Computed values

near-interface oxygen vacancy in a-La2O3/a-HfO2, 1.2 Å into the amorphous HfO2 from interface 2, at a site bonded to 3 Hf + 1 La / HISS (remark: one site in one model; the glass itself may hold the carrier; a lower structure may be missing; the same calculation in HSE06 missed its lab check) / thermodynamic charge-state transition energy (+2/0) measured from the valence band top of amorphous La2O3 4.54 eV
TS2 of HO2⁻-mediated oxidation of the Si-Si bond in the Si(SiH3)F2-SiH3 cluster (silicon model) in aqueous solution, 1 further explicit water, etchant at 1 mol/L, multistep oxidation; at this point: Si-O forms and Si-O breaks / B3LYP-D4/C-PCM / d(Si–Si) for the bond to the leaving group 2.345 angstrom / magnitude of the imaginary wavenumber 66 cm^-1
Si0.5Ge0.5(100)(2×1) surface with one hydrogen atom bonded to each end of every dimer, surface Si atom (bonded to 3 Ge, and to Zr of the adsorbate; level with the adsorbate-free surface's top heavy atom) beside the adsorbed product of the step Si-H* + ZrCl4 → Si-ZrCl3* + HCl, coverage 0.82 per nm² / HSE06 ΔSCF on r²SCAN+rVV10 geometries (remark: its lab check passed, but had no case like this; one random arrangement of the alloy; the product may have lower forms) / Si 2p3/2 BE (vs. E_vac of the adsorbate-free surface, one-point calibration to experiment) 103.73 eV / XPS chemical shift of Si 2p3/2 from the substrate component -0.27 eV
InAl3P4 (P-43m), interstitial Pd, an ordered alloy / r²SCAN with HSE06 band edges (remark: a lower state may be missing) / E_ZPL (electron capture, initial charge +1) 2.11 eV / E_rel (e⁻ capture at q = +1) 0.21 eV / avg. phonon energy (e⁻ capture at q = +1) 34 meV / lower bound on the electron–phonon coupling strength (Huang–Rhys S) for electron capture at defect charge +1 6.2 / classical nonradiative multiphonon (NMP) barrier for electron capture in charge state +1 4.40 eV / emission linewidth at room temperature for electron capture by the +1 charge state 0.26 eV